gas-phase reaction Mo(N(CH3)2)4 + Si2H6 → MoH(N(CH3)2)3 + CH3N(CH3)SiH2SiH3; ωB97X-D3(BJ); TS entropy for step 1 of 2 at 298 K and 1 bar relative to the separated reactants, triplet path -178.6 J/(mol K); zero-point contribution to the transition-state enthalpy relative to the separated reactants, triplet path, step 1 of 2 13.7 kJ/mol
Ta(OH)2I3 + H2O → Ta(OH)3I2 + HI (gas-phase protonolysis); ωB97X-D3(BJ); relative entropy ΔS of the singlet TS in step 1 of 2 at 298 K and 1 bar (separated reactants as zero) -161.9 J/(mol K); ZPE correction to the TS enthalpy relative to the isolated reactants (singlet surface, step 1 of 2) 7.2 kJ/mol
formation of Rh(N(CH3)2)(CO)4 and SiH4 from RhH(CO)4 and SiH3N(CH3)2 by gas-phase ligand exchange; ωB97X-D3(BJ); TS entropy at 298 K and 1 bar relative to the separated reactants, singlet path -189.3 J/(mol K); zero-point contribution to the transition-state enthalpy relative to the separated reactants, singlet path 2.2 kJ/mol
the gas-phase ligand exchange Co(acac)2 + BCl3 → Co(acac)Cl + BCl2OC(CH3)(CHC(CH3)(O)), acac: acetylacetonate; ωB97X-D3(BJ); transition-state entropy at 298 K and 1 bar (relative to the separated reactants, quartet path, step 1 of 2) -165.5 J/(mol K); zero-point contribution to the transition-state enthalpy (relative to the separated reactants, quartet path, step 1 of 2) 2.5 kJ/mol
the gas-phase ligand exchange Ni(Me-amd)2 + SiH2Cl2 → Ni(Me-amd)Cl + SiH2ClN(C(CH3)(NCH3))(CH3), Me-amd: N,N'-dimethylacetamidinate; ωB97X-D3(BJ); TS entropy for step 2 of 2 at 298 K and 1 bar relative to the separated reactants, triplet path -179.9 J/(mol K); zero-point contribution to the transition-state enthalpy relative to the separated reactants, triplet path, step 2 of 2 5.3 kJ/mol
exchange reaction Mo(CH2CHCH2)4(g) + BH3(g) → MoH(CH2CHCH2)3(g) + BH2CH2CHCH2(g); ωB97X-D3(BJ); relative entropy ΔS of the singlet TS in step 1 of 2 at 298 K and 1 bar (separated reactants as zero) -141.8 J/(mol K); ZPE correction to the TS enthalpy relative to the isolated reactants (singlet surface, step 1 of 2) 9.4 kJ/mol
the gas-phase silylation RhCl(PF3)2 + SiHCl3 → Rh(SiCl3)(PF3)2 + HCl; ωB97X-D3(BJ); relative entropy ΔS of the singlet TS in step 2 of 2 at 298 K and 1 bar (separated reactants as zero) -177.6 J/(mol K); ZPE correction to the TS enthalpy relative to the isolated reactants (singlet surface, step 2 of 2) -6.5 kJ/mol